HSE predicts that Au on Si's site in beta-Si3N4 (space group P63/m) (charge 0, spin 1/2, about C1 symmetry, nucleus: N with 3 Si at 1.73 to 1.74 Å, 2.67 Å from the atom with the most spin) (remark: the ground state is unsure) has a smallest-magnitude principal value of the ¹⁴N hyperfine tensor of 1.93 MHz, a ¹⁴N A-tensor eigenvalue of intermediate magnitude of 1.99 MHz, a largest-magnitude principal component of the nitrogen-14 hyperfine interaction of 7.17 MHz and a core polarisation term of the ¹⁴N isotropic HFCC of -1.58 MHz.